Computed values

TiV2NbO8 [Cmmm]
functional: DFT (PBEsol)
a: 6.513 angstrom
lattice parameter b: 6.534 angstrom
c: 5.868 angstrom
ρ_calc: 4.928 g/cm^3
mean NN distance: 1.943 angstrom